First-principles data

Formula & Symmetry & Case & Theory & Remark & Result \\
\hline
Sr4CaO5 & I4/m & (110) surface, 22.6 Å film & r²SCAN+D4 & - & conduction band minimum below the vacuum level 0.80 eV \\
ullmannite-type BiIrSe & - & - & HSEsol & - & theoretical E$_g$ 1.19 eV \\
rhombohedral AgCo$_3$NbNi & R3m & - & DFT (PBEsol) & - & ΔE$_{mix}$ vs. F$\bar{4}$3m NbCo$_4$Ag and F$\bar{4}$3m NbNi$_4$Ag 6.150 meV per atom; Hill shear modulus 103.1 GPa; aggregate Young's modulus Y (VRH) 267.1 GPa; highest zone-center phonon frequency of the computed cell 394.6 1/cm; isotropic Poisson ratio (VRH) 0.295; polycrystalline longitudinal elastic wave velocity v$_l$ 5.993 km s⁻¹ \\
TiWMoAl9 & Fmm2 & neutral Al vacancy (next to 8 Al, 2 Mo and 2 W), 36-atom cell & r2SCAN meta-GGA & - & density of electronic states g(E) within roughly 0.4 eV on either side of the Fermi level 0.240 states/eV per atom \\
cubic Cr$_2$Ir & Fd$\bar{3}$m & neutral oxygen interstitial defect (O$_{\mathrm{i}}$), periodic cell with 24 atoms & vdW-DF-cx+U & - & density of electronic states g(E) within roughly 0.4 eV on either side of the Fermi level 0.634 states/eV per atom \\
hexagonal CoMoRu$_4$ & P$\bar{6}$m2 & (11$\bar{2}$0) facet, 5.4 Å thick layer & r²SCAN+rVV10 & - & magnetic moment 0.63 μB/atom \\
SrPdAuSn2 & Cmme & Bi substituting for Sn (4-fold site), 1 in 12 & r²SCAN+D3(BJ)-ATM+SOC & - & density of electronic states g(E) within roughly 0.4 eV on either side of the Fermi level 0.417 states/eV per atom \\
monoclinic Cd$_4$Hg$_3$Te$_7$ & C2 & sulfur on the tellurium site (STe) (site 5 of 7), substituted fraction x = 1/14 & vdW-DF-C09 & doubtful: it includes the strain energy of another functional's geometry & substitutional energy -0.65 eV \\
rubidium lithium aluminum hydride (Rb$_2$LiAlH$_6$) & Fm-3m & (110) surface, 5.6 Å film & DFT-LDA & - & valence band maximum below the vacuum level 3.95 eV \\
orthorhombic Au$_3$In$_5$Sn & Imm2 & - & MACE-MPA-0 (machine-learned potential) & - & frequency of the lowest Γ-point optical mode (negative values denote imaginary frequencies) 44.08 1/cm \\
1T-S$_2$V & P$\bar{3}$m1 & - & BEEF-vdW & doubtful: it relaxed to a cell whose proportions differ from the given one's by over 8% & density of electronic states g(E) within roughly 0.4 eV on either side of the Fermi level 0.579 states/eV per atom; spin polarisation in the vicinity of the Fermi level 10.87 %; highest spin moment of any atom 0.664 μB \\
Si3CGe2 & P3m1 & - & r2SCAN meta-GGA & - & density of electronic states g(E) within roughly 0.2 eV on either side of the Fermi level 0.088 states/eV per atom \\
Ca2MgO3 & Immm & (001) surface, 9.8 Å film & r²SCAN+D4 & - & valence band maximum below the vacuum level 3.44 eV \\
Sr9CaSi6 & C2/m & neutral Si interstitial, 32-atom cell & DFT (PBEsol) & - & density of electronic states g(E) within roughly 0.4 eV on either side of the Fermi level 0.539 states/eV per atom \\
rhombohedral BaBiBrCa & R$\bar{3}$m & - & PET-MAD-S 1.6 (machine-learned potential) & - & Hill shear modulus 13.59 GPa; aggregate Young's modulus Y (VRH) 34.90 GPa; C11 44.01 GPa; C12 22.29 GPa; C13 18.50 GPa; C33 37.60 GPa \\
Te$_4$VZr & - & neutral zirconium monovacancy (v$_{\mathrm{Zr}}$) in a sheet, periodic cell with 36 atoms & GAM & - & work function 4.99 eV \\